[PBEsol] layered hexagonal (held flat) GaN with B on 12.5% of the cation sites, stress-free, one quasi-random Ga42B6N48 cell (remark: not checked against measurements): ΔE relative to wurtzite = 404.8 meV per formula unit